AlAsO4 (ATO, 250 K, 2.5 bar) by PBE-D3(BJ) → energy above the quartz form 10.9 kJ/mol per T
SiO2 (CFI framework, T = 330 K, p = 3 bar) by PBE-D3(BJ) → energy above the quartz form 9.08 kJ/mol per T